First-principles data

Task: estimate the r2SCAN on HSE06 geometries result for the Ru_Ga defect in GaN (gallium nitride) (charge 0, spin 1/2, about Cs symmetry, nucleus: Ga with 4 N at 1.93 to 1.96 Å, 6.39 Å from the atom with the most spin, mean of 2 alike) (remark: the isotropic part lacks core polarization; in a test radical the isotropic part was over 25% off the all-electron value).
Answer: ⁶⁹Ga isotropic hyperfine coupling 18.3 MHz and dipolar hyperfine coupling T(⁶⁹Ga) (A∥ = A_iso + 2T) 0.62 MHz